Task: estimate the PBE0-D3(BJ)/SMD//B3LYP-D4 result for HF cleavage of the Si-O bond of Si(C2H5)(CH3)2-OSiH3, a cluster model of a silylated oxide or low-k film, in water (adduct-free direct pathway, 1 M etchant, 3 added explicit waters) (remark: this method missed its lab check).
Answer: Gibbs free energy of association of the separated reactants into the reactant complex at 25 °C 23.5 kJ mol⁻¹, ΔG‡ relative to separated reactants (Si–F forming, Si–O breaking, 4 H transfers, 25 °C) 109.9 kJ mol⁻¹ and Gibbs free energy of the product complex relative to the separated reactants at 25 °C 19.0 kJ mol⁻¹

Q: What does r2SCAN+rVV10//rev-vdW-DF2 give for Si3H8 on F-covered, Si-terminated TiSi2(111) (C54 phase, F coverage 13.2 nm⁻²) (A = 1.36 nm²) (remark: the same calculation in rev-vdW-DF2 missed its lab check on clean surfaces; the surface itself rearranges; the layer rearranges into a lower form than its reference; it may split as it lands; the layer has a lower arrangement that the search missed; the search may have missed a lower arrangement of the layer; may include a further rebuilding of the surface; the layer is metastable)?
A: The E_ads (negative if bound) is -0.43 eV.

Q: What does HSE06 give for Al on Si's site next to Si on N's site in beta-Si3N4 in P63/m (on the N site with 3 Si neighbours at a mean 1.74 Å, net spin 0 μB at charge 0 and 1 μB at charge -1, in a metastable form at charge 0) (remark: one charge is never the lowest (negative U); the pair isn't bound at some charges; such values missed their lab check)?
A: The Franck–Condon relaxation energy in charge state 0 after a vertical transition from charge state -1 is 1.23 eV, the Huang–Rhys factor for lattice relaxation after the charge-state change -1 → 0, evaluated in charge state 0 is 27, the effective mode energy in charge state 0, one-dimensional 0/-1 configuration coordinate is 40 meV, the Franck–Condon relaxation energy in charge state -1 after a vertical transition from charge state 0 is 1.42 eV, the Huang–Rhys factor for lattice relaxation after the charge-state change 0 → -1, evaluated in charge state -1 is 35 and the effective mode energy in charge state -1, one-dimensional 0/-1 configuration coordinate is 37 meV.

Task: estimate the PBEsol result for the band of the skeletal bend at O bonded to C and Hf (mixed with the skeletal bend at Hf bonded to two Cl and four O; one mode per cell) at the reacting site after the step O-HfCl3* + HCOOH → O-HfCl2(O2CH)* + HCl (earlier: HfCl4 binds at O-H and loses Cl as HCl) on (101) surface of α-cristobalite SiO2 with 4.9 Q³ silanols/nm² (simulation cell of 1.6 nm²) (remark: not checked against measurements; another conformer than in r2SCAN+rVV10; the product may have lower forms).
Answer: surface-normal component of the infrared intensity per cell 1.0 km/mol

Task: estimate the LAK on r2SCAN geometries result for a Ga atom (bonded to 4 O; 2.93 Å from the defect) at interstitial H (charge -1; as H on metal; nearest metals Zn at 1.6 Å, Zn at 2.0 Å, Zn at 2.4 Å, Ga at 2.5 Å and Ga at 2.9 Å) in a-GaZnO (Ga:Zn = 1:2) (remark: such values missed their lab check; a learned potential made the glass; usually not the lowest form at this charge; includes a lasting rearrangement of the glass).
Answer: quadrupole interaction constant C_Q of the ⁷¹Ga nucleus 15.2 MHz

Task: estimate the r2SCAN result for Be on Ni's site in amorphous Ni50Zr50 (mean over sites) (remark: a learned potential made the glass).
Answer: local moment on the Be atom 0 μ_B and separation of the beryllium atom from its closest neighbor 2.43 Å

Q: What does ωB97M-V//r2SCAN+rVV10 give for the etch reaction CrF3(s) + CH4(g) → CrF2(CH3)(g) + HF(g) of solid CrF3 in R-3c (remark: only r2SCAN+rVV10 has a lab check's verdict)?
A: The energy of the overall reaction per atom removed is 5.12 eV.

Task: estimate the r2SCAN+rVV10//rev-vdW-DF2 result for the fragmentation Ta(CH3O)3(NH2)(a) → Ta(CH3O)2(NH2)(a) + CH3O(a) on (10-11)-oriented ε-TaN with nitrogen termination (remark: the same calculation in rev-vdW-DF2 missed its lab check).
Answer: intrinsic activation energy of the surface step, from the adsorbed reactant 0.80 eV

Q: What does r2SCAN+rVV10 give for a short-circuited metal/ferroelectric/metal stack of wurtzite Al0.67Sc0.33N (0001) on Mo(110), topped by Al(111) (8 cation planes thick, ordered alloy with zigzag chains of the rarer cation, bcc Mo and fcc Al strained to fit the film, abrupt single-domain model, polarized away from the top interface, at the interface that the polarization points toward) (remark: not checked against measurements; an electrode reconstructed)?
A: The interplanar distance from the film's interfacial cation layer to the nearest electrode plane is 2.59 Å, the corrugation of the electrode plane nearest the film is 0.41 Å, the total Bader charge in the interface-side half of the electrode slab is -3.30 e/nm², the average Bader charge per N atom in the film's outermost N layer is -2.21 e and the max. height of film N above the film's terminating cation layer is -0.33 Å.

Task: estimate the r2SCAN+rVV10 result for the etch step (*Ge)GeF3 + HF(g) + NH3(g) → *GeH + GeF4(g) + NH3(g) (HF breaking the last Ge-Ge back bond, with NH3 as the proton's relay; once the site has reacted with 2 HF) on H/Ge(100)-(2×1) with H-Ge-Ge-H dimers (in-plane cell area of 1.28 nm²) (remark: this method missed its lab check on barriers; a higher saddle may lie on the way; the saddle covers only part of the step).
Answer: energy barrier from the adsorbed reactants to the transition state 1.59 eV, saddle-point energy relative to the separated-reactant asymptote 0.33 eV and overall activation energy (maximum energy rise from any state to any later state, desorption included) 1.73 eV

Q: What does PBEsol on HSE06 geometries give for the Zr(Hf)-C(O) complex in ferroelectric orthorhombic hafnium oxide (charge +1, spin 1/2, on the O site with 4 Hf at a mean 2.18 Å, about C1 symmetry, nucleus: Hf with 6 O at 2.02 to 2.35 Å and 1 C at 2.52 Å, 2.52 Å from the atom with the most spin) (remark: the electron may be partly the host's own)?
A: The Voronoi spin population of the atom is 0.039 electrons.

Q: What does G0W0@ωB97X-D3(BJ)//ωB97X-D3(BJ) give for gaseous AlH(NH3) (name: amminehydridoaluminium)?
A: The ionisation energy of occupied level 1, counted from the highest, degenerate levels grouped is 6.9 eV.

Q: What does r2SCAN give for an O atom (bonded to 3 In; 2.99 Å from the defect) at an O vacancy holding one H (charge -1; as H on metal; the missing O was bonded to 3 Ga; nearest metals Ga at 1.6 Å, Ga at 2.1 Å, Ga at 2.9 Å, In at 3.1 Å and In at 3.4 Å) in a-InGaO (In:Ga = 1:2) (remark: such values missed their lab check; a learned potential made the glass; metals trap two of the electrons, and in HSE06 such forms are almost never as stable as charge +1; includes a lasting rearrangement of the glass)?
A: The oxygen-17 quadrupolar coupling C_Q is 5.51 MHz and the asymmetry parameter η of the electric field gradient tensor is 0.52.

Task: estimate the RPBE result for a single Co adatom on Ru(0001) with a quarter monolayer of N (remark: the same calculation in r2SCAN+rVV10 missed its lab check on metal adatoms; the added element's arrangement is assumed).
Answer: atomic adsorption energy with respect to the isolated atom (negative means binding) -3.172 eV

Task: estimate the G0W0@ωB97X-D3(BJ)//ωB97X-D3(BJ) result for gaseous AlCl3(NCMe) (name: (acetonitrile)trichloroaluminium).
Answer: ionisation energy of occupied level 1, counted from the highest, degenerate levels grouped 10.8 eV

Task: estimate the PBEsol ΔSCF on r2SCAN+rVV10 geometries result for a C atom (bonded to 3 H and C) of intact adsorbed EtSH on bare GaN(10-10) (coverage 1.01 per nm²) (remark: not checked against measurements; at best metastable, as a reacted form is lower).
Answer: ΔE_B(C 1s) relative to C bonded to 3 H and C in C2H5SH(g) -0.45 eV

Q: What does harmonic transition-state theory on r2SCAN+rVV10//rev-vdW-DF2 give for the conversion of adsorbed Ir(CH2CHCH2)(CO)3 and adsorbed oxygen into adsorbed Ir(CH2CHCH)(CO)3 and adsorbed OH on Ir(100) (remark: the same calculation in rev-vdW-DF2 missed its lab check on barriers)?
A: The log10(k_f/s⁻¹) at 200 °C, per site at unit coverages is 0.2, the log10(k_f/s⁻¹) at 300 °C, per site at unit coverages is 2.5, the log10(k_f/s⁻¹) at 400 °C, per site at unit coverages is 4.2 and the log10 of the reverse rate constant in s⁻¹ at 300 °C, per site at unit coverages is -3.0.

Task: estimate the r2SCAN+rVV10 result for one In adatom on free-standing monolayer 1H-MoS2 with two S vacancies, one per face at the closest possible separation, under 2% biaxial tensile strain (TS for passing through the sheet).
Answer: vertical distance from the sheet midplane 1.34 Å, In Bader charge 0.36 e, μ_In (Hirshfeld) 0.00 μ_B, total magnetic moment 1 μ_B, r_min(In–Mo) 2.66 Å and ΔE_def(sheet) 3.35 eV

Task: estimate the rev-vdW-DF2 result for a 5-atom Re cluster on hydroxylated α-Al2O3(0001), with 15.3 bridging OH per nm² (best structure from the search, no reaction with the substrate) (remark: the same calculation in r2SCAN+rVV10 missed its lab check; rests on an intact structure that is metastable against reacting with the surface).
Answer: energy per atom to break the cluster up completely into isolated adatoms on the surface 3.80 eV, single-atom removal energy, referenced to an isolated adatom on the surface 5.15 eV, E_form per atom (vs. bulk metal) 3.68 eV, average binding energy per atom of the supported cluster, free-atom reference (positive = bound) 4.41 eV and E_frag (3 + 2 atoms, fragments adsorbed) 5.91 eV

Q: What does LAK on r2SCAN geometries give for a Zn atom (bonded to 4 O; 3.41 Å from the defect) at interstitial H (charge +1; as a hydroxyl; nearest metals Ga at 2.4 Å, Ga at 2.5 Å, Zn at 2.8 Å, Zn at 2.8 Å and Ga at 3.0 Å) in amorphous Ga-Zn oxide (Ga:Zn = 1:1) (remark: such values missed their lab check; a learned potential made the glass)?
A: The ⁶⁷Zn quadrupolar coupling constant C_Q is 17.5 MHz.

Task: estimate the HSE06 ΔSCF on r2SCAN geometries result for an In atom (neighbours O at 2.07, 2.10, 2.25, 2.25, 2.26 and 2.39 Å; nearest metal Zn at 3.14 Å) in amorphous 10:1:1 indium-gallium-zinc oxide (defect-free, melt-quenched sample 7) (remark: not checked against measurements; a learned potential made the glass).
Answer: In 3d binding energy relative to the average for indium in the defect-free film 0.13 eV

Q: What does r2SCAN+rVV10 give for a C atom (in C2F3O2; bonded to 3 F and C) of the adsorbed product of the step OH* + CF3COOH → O2CCF3* + H2O on hydroxylated β-Ga2O3(010) surface with 5.8 terminal and 5.8 bridging OH groups per nm² (at a coverage of 0.73/nm²) (remark: the product may have lower forms)?
A: The distance from C to its nearest bonded F neighbour is 1.33 Å, the largest bond length d(C–F) is 1.34 Å, the C–C bond length is 1.54 Å and the vertical distance above the highest heavy atom of the adsorbate-free surface is 2.0 Å.

Q: What does PBE0-D3(BJ)//ωB97X-D3(BJ) give for the gas-phase ligand exchange RuHCl(CO)3 + SiH4 → RuH2(CO)3 + SiH3Cl (remark: not checked against measurements)?
A: The molar reaction enthalpy Δ_rH at T = 298 K is 3.8 kJ mol⁻¹.

Q: What does HSE06 on r2SCAN+rVV10 geometries give for Ba/W co-doped tetragonal Hf0.5Zr0.5O2 (P42/nmc) with 6.25% Ba and 6.25% W on the cation sites (unstressed, disorder represented by a single Hf14Zr14Ba2W2O64 quasirandom cell) (remark: not checked against measurements; the tetragonal cell is distorted, and is tetragonal only on average)?
A: The calculated energy gap (counting any defect levels) is 4.28 eV.